Computed values

With r²SCAN, we obtain for ThCr2Ge2 (I4/mmm, No. 139) a bulk modulus B of 108 GPa.

With r²SCAN, we obtain for IrGeAs (P2_1/c, No. 14) a bulk modulus B of 167 GPa.

Calculations on Ba4PbS5 (I4, No. 79) with r2SCAN+rVV10 yield a bulk modulus B of 45 GPa.

With r²SCAN, we obtain for Zr4IrAl (I422, No. 97) a bulk modulus B of 128 GPa.

Calculations on TlPt2Se3 (P-3m1, No. 164) with r²SCAN yield a bulk modulus B of 32 GPa.

Calculations on NiPt (P-1, No. 2) with r²SCAN yield a bulk modulus B of 220 GPa.

With r²SCAN, we obtain for W3B (Cmcm) a bulk modulus B of 333 GPa.

With r²SCAN, we obtain for CaN (C2/m, No. 12) a bulk modulus B of 56 GPa.

Calculations on Ti2PdPt2 (P4/mbm, No. 127) with r²SCAN yield a bulk modulus B of 193 GPa.

Calculations on V6WRh (Cmmm, No. 65) with r²SCAN yield a bulk modulus B of 227 GPa.

With r²SCAN, we obtain for Ag6GeF12 (R-3, No. 148) a bulk modulus B of 62 GPa.

Calculations on Y2NiPt3Ge4 (P-4m2, No. 115) with r²SCAN yield a bulk modulus B of 140 GPa.